Task: estimate the HSE result for P substituting for Se in CdZn$_4$S$_4$Se (I$\bar{4}$m2) (substituted fraction x = 1/5).
Answer: calculated largest energy gap near the Fermi level 2.450 eV and calculated energy gap between occupied and unoccupied states 0.000 eV

Q: What does PBEsol+DMFT give for Al substituting for Co (site 3 of 3) in Co$_3$Pt$_2$Pd$_2$Ni (P$\bar{4}$m2) (substituted fraction x = 1/12)?
A: The largest screened d-shell local moment in the paramagnetic phase is 1.811 μ_B and the maximum instantaneous local moment of a d shell is 1.970 μ_B.

Q: What does LDA give for cadmium monoxide (P6$_3$/m) (remark: doubtful: the gap is so narrow that the bands may be crossed or inverted)?
A: The calculated band gap is 0.06 eV.
When CdO (Fm-3m) is measured, the optical gap is 2.3 eV.

Q: What does HISS give for the (11$\bar{2}$0) surface of Ga$_4$BAs$_3$Sb$_2$ (R3m) (t$_{film}$ = 4.0 Å)?
A: The electron affinity χ is 3.57 eV.

Task: estimate the GAM result for Sc$_2$AlInN$_4$ (Pm).
Answer: average high-frequency dielectric constant 6.117 and long-wavelength index of refraction (isotropic average) 2.473

Q: What does HSE give for the (110) surface of half-Heusler TiIrAs (t$_{film}$ = 10.4 Å)?
A: The calculated minimum direct energy gap is 0.484 eV.

Q: What does r²SCAN give for strontium yttrate (Cmcm)?
A: The lattice parameter a is 3.366 Å, the unit-cell edge length b is 11.16 Å, the unit cell dimension c is 11.10 Å, the calculated density is 5.249 g/cm3, the mean NN distance is 2.279 Å and the mean Sr–neighbor distance (6 nearest neighbors) is 2.600 Å.
As measured, SrY2O4 (Pnma) has a density of 5.28 g/cm³ (ceramic, 298 K, bulk density of sintered sample, 98.8% dense).

Q: What does GGA-PBEsol give for a neutral Mn antisite on the As site in CsMnAs (P4/nmm) (24 atoms per supercell)?
A: The average outward displacement of the defect's nearest neighbors is 0.188 Å and the greatest distance moved by any host atom is 0.318 Å.

Task: estimate the vdW-DF-cx result for a neutral In antisite on the P site (site 1 of 4) in InAl$_3$P$_4$ (R3m) (32 atoms per supercell) (remark: doubtful).
Answer: net μ$_{spin}$ per cell 0.001 μ_B

Q: What does r²SCAN give for the (10-10) surface of HfRh3Ge2 (P63/mmc) (3.7 Å film)?
A: The γ$_{surf}$ is 1.87 J/m².

Task: estimate the GGA-PBEsol result for a neutral Ti antisite on the Pd site in Ti$_2$Pd$_2$GaBi (I$\bar{4}$2d) (24 atoms per supercell) (remark: doubtful: the moment doesn't fit the electron count, so bands are partly filled on this k-mesh).
Answer: net μ$_{spin}$ per cell 3.812 μ_B and highest spin moment of any atom 1.028 μ_B

Q: What does SevenNet-0 (machine-learned potential) give for the (001) surface of Ru$_4$Ni (Immm) (t$_{film}$ = 13.1 Å)?
A: The γ$_{surf}$ is 3.19 J/m².

Q: What does GGA-PBEsol give for In substituting for Sn in Pb$_8$Sn$_2$S$_5$Se$_5$ (P$\bar{1}$) (substituted fraction x = 1/4)?
A: The lattice parameter a is 4.212 Å, the unit-cell edge length b is 7.272 Å, the unit cell dimension c is 17.42 Å, the average bond length at the dopant site (6 nearest neighbors) is 2.817 Å and the relative variation of the volume per atom is -0.198 %.

Q: What does LDA give for Sb substituting for Ti in HfTiS$_2$Se$_2$ (P2/m) (substituted fraction x = 1/4) (remark: doubtful: it includes the strain energy of another functional's geometry)?
A: The substitution energy is 3.65 eV.

Task: estimate the HISS result for LiNbO3-type zinc metagermanate.
Answer: calculated largest energy gap near the Fermi level 5.116 eV and calculated energy gap between occupied and unoccupied states 5.116 eV

Task: estimate the GGA-PBEsol result for In$_2$AlAsSb$_2$ (P1) (remark: doubtful).
Answer: n(589 nm) 4.031

Q: What does TASK give for a neutral K-site vacancy in Cs$_3$KS$_2$ (P$\bar{4}$m2) (24 atoms per supercell)?
A: The calculated largest energy gap near the Fermi level is 4.665 eV and the calculated energy gap between occupied and unoccupied states is 0.000 eV.

Task: estimate the WC result for VMoNi$_{14}$ (Imm2).
Answer: density of electronic states g(E) within roughly 0.4 eV on either side of the Fermi level 1.519 states/eV per atom

Q: What does GGA-PBEsol give for the (11$\bar{2}$0) surface of BaIrPdO$_6$ (P312) (t$_{film}$ = 5.2 Å)?
A: The mean NN distance is 1.893 Å, the slab thickness between the outermost nuclei is 6.078 Å and the minimum distance between any two atoms is 1.714 Å.

Task: estimate the r²SCAN result for the (001) surface of IrBi2 (C2/m) (11.4 Å film) (remark: doubtful: it includes the strain energy of another functional's geometry).
Answer: γ$_{surf}$ 0.53 J/m²

Task: estimate the r²SCAN result for a neutral Se antisite on the S site in TiPt$_2$S$_2$Se$_4$ (P$\bar{3}$m1) (36 atoms per supercell).
Answer: density of electronic states g(E) within roughly 0.4 eV on either side of the Fermi level 0.288 states/eV per atom

Task: estimate the MACE-MPA-0 (machine-learned potential) result for PbSbO$_2$I (Cmcm).
Answer: ΔH$_f$ -1.27 eV/atom

Q: What does r2SCAN+D3(BJ) give for Hf substituting for Ti in ZrTiSe$_3$Te (P3m1) (substituted fraction x = 1/4)?
A: The substitution energy is -0.55 eV.

Task: estimate the r²SCAN result for the (101) surface of Nb$_4$NiP (P4/mcc) (t$_{film}$ = 3.8 Å).
Answer: γ$_{surf}$ 2.21 J/m²

Q: What does r2SCAN+rVV10 give for the (110) surface of TiIr$_2$In (P4/mmm) (t$_{film}$ = 8.4 Å)?
A: The E$_{vac}$ − E$_F$ is 4.66 eV.

Task: estimate the r²SCAN result for the (100) surface of NiAg$_2$Zn$_5$ (I4/mmm) (t$_{film}$ = 6.0 Å).
Answer: mean NN distance 2.536 Å, slab thickness between the outermost nuclei 4.569 Å and minimum distance between any two atoms 2.415 Å

Q: What does BEEF-vdW give for Al substituting for Ni in Mg3Ni4P4 (C2/m) (1 in 12)?
A: The density of electronic states g(E) within roughly 0.4 eV on either side of the Fermi level is 0.403 states/eV per atom.

Task: estimate the HISS result for the (100) surface of KAuBr$_3$ (C2/m) (t$_{film}$ = 10.8 Å).
Answer: electron affinity χ 5.03 eV

Task: estimate the LDA result for CuRhF6 (R-3).
Answer: highest spin moment of any atom 0.764 μ_B

Q: What does MACE-MPA-0 (machine-learned potential) give for a neutral P-site vacancy in B$_4$N$_3$P (Amm2) (pure-element reservoirs, 64-atom supercell)?
A: The energy of formation is -0.01 eV.

Task: estimate the MACE-MPA-0 (machine-learned potential) result for Li3AlGa2O6 (Cm).
Answer: cell volume per atom 11.0 A^3/atom

Task: estimate the GGA-PBEsol result for Nb$_5$Ru$_6$Pt (Immm).
Answer: ΔH$_f$ -0.25 eV/atom